{"compound": "Ru2PO5", "space_group": "I41/amd", "method": "DFT-r2SCAN", "density of states within about 0.4 eV of the Fermi level [states/eV per atom]": 0.174}
{"compound": "Si11C", "space_group": "P-4m2", "system": "P_Si defect (site 4 of 6), 1 in every 44 substituted", "method": "SOGGA", "density of states within about 0.4 eV of the Fermi level [states/eV per atom]": 0.134}
{"compound": "MnTa3", "space_group": "Pm-3n", "system": "W_Ta defect, 1 in every 24 substituted", "method": "r²SCAN+rVV10", "density of states within about 0.4 eV of the Fermi level [states/eV per atom]": 0.951}
{"compound": "3R-LiTiS2", "space_group": "R-3m", "system": "neutral Li-on-Ti antisite, 52-atom cell", "method": "WC", "density of states within about 0.4 eV of the Fermi level [states/eV per atom]": 0.454}
{"compound": "Ir3Ti5", "space_group": "P6_3/mcm", "system": "neutral H_i defect, 32 atoms per supercell", "method": "DFT-PBEsol", "density of states within about 0.4 eV of the Fermi level [states/eV per atom]": 1.020}
{"compound": "Mn2BaAs2O", "space_group": "P4/mmm", "method": "DFT-PBEsol", "density of states within about 0.4 eV of the Fermi level [states/eV per atom]": 0.608, "largest spin moment on one atom [μB]": 3.040}
{"compound": "Cu4Rh2La", "space_group": "I4/mmm", "system": "Zr_La defect, 1 in every 4 substituted", "method": "DFT-r2SCAN", "density of states within about 0.4 eV of the Fermi level [states/eV per atom]": 0.744}
{"compound": "AlPtHf", "space_group": "P-62m", "method": "HISS+SOC", "remark": "doubtful: the cells may differ in a second way, such as a distortion that only some of them made, so their differences needn't come from the stated change", "density of states within about 0.4 eV of the Fermi level [states/eV per atom]": 0.197}
{"compound": "InB4Sb5", "space_group": "Cm", "system": "neutral Vac_Sb defect (next to 2 B), 30 atoms per supercell", "method": "DFT-HSE06", "density of states within about 0.4 eV of the Fermi level [states/eV per atom]": 0.126}
{"compound": "Au5Sn", "space_group": "R32", "method": "HSE12s", "density of states within about 0.4 eV of the Fermi level [states/eV per atom]": 0.241}
{"compound": "InRh7", "space_group": "Fm-3m", "system": "Cd_In defect, 1 in every 4 substituted", "method": "MS0", "density of states within about 0.4 eV of the Fermi level [states/eV per atom]": 0.962}
{"compound": "triclinic Bi2Rh", "system": "neutral O_i defect, 24 atoms per supercell", "method": "DFT-r2SCAN", "density of states within about 0.4 eV of the Fermi level [states/eV per atom]": 0.381}
{"compound": "Al3Ir2La", "space_group": "P6/mmm", "system": "Sr_La defect, 1 in every 6 substituted", "method": "DFT-HSE06", "density of states within about 0.4 eV of the Fermi level [states/eV per atom]": 0.360}
{"compound": "GaIn6Sb7", "space_group": "C2/m", "method": "BEEF-vdW", "density of states within about 0.4 eV of the Fermi level [states/eV per atom]": 0.595}
{"compound": "VCo7", "space_group": "Fm-3m", "method": "DFT-r2SCAN", "remark": "doubtful", "density of states within about 0.4 eV of the Fermi level [states/eV per atom]": 0.824, "spin polarisation near the Fermi level [%]": -66.26, "largest spin moment on one atom [μB]": 2.041}
{"compound": "InSc4S2", "space_group": "P2_1/m", "system": "I_S defect, 1 in every 8 substituted", "method": "DFT-HSE06", "density of states within about 0.4 eV of the Fermi level [states/eV per atom]": 0.492}
{"compound": "CrMoW2N4", "space_group": "P-6m2", "system": "neutral C_i defect, 32 atoms per supercell", "method": "HSEsol", "remark": "doubtful: the cells may be in different spin or electronic states, so their differences needn't come from the stated change", "density of states within about 0.4 eV of the Fermi level [states/eV per atom]": 0.340}
{"compound": "RhNb", "space_group": "P4/mmm", "method": "DFT (LDA)", "density of states within about 0.4 eV of the Fermi level [states/eV per atom]": 0.813}
{"compound": "Ta4ZrC3", "space_group": "P6_3/mmc", "method": "rMS-RPBEl", "density of states within about 0.4 eV of the Fermi level [states/eV per atom]": 0.490}
{"compound": "Ru3GdB2", "space_group": "P6/mmm", "method": "HISS", "density of states within about 0.4 eV of the Fermi level [states/eV per atom]": 0.299, "spin polarisation near the Fermi level [%]": 18.23, "largest spin moment on one atom [μB]": 7.284}
{"compound": "AlCo3", "space_group": "Fm-3m", "method": "r²SCAN+rVV10", "density of states within about 0.4 eV of the Fermi level [states/eV per atom]": 0.777, "spin polarisation near the Fermi level [%]": -59.37, "largest spin moment on one atom [μB]": 2.071}
{"compound": "Ti8C5", "space_group": "R-3m", "method": "BEEF-vdW", "density of states within about 0.4 eV of the Fermi level [states/eV per atom]": 0.528}
{"compound": "Al3Pd2Sc3Si", "space_group": "P31m", "system": "neutral Pd_Sc defect, 54 atoms per supercell", "method": "DFT-HSE06", "density of states within about 0.4 eV of the Fermi level [states/eV per atom]": 0.302}
{"compound": "WC-type ruthenium monoboride", "method": "optB88-vdW", "density of states within about 0.4 eV of the Fermi level [states/eV per atom]": 0.312}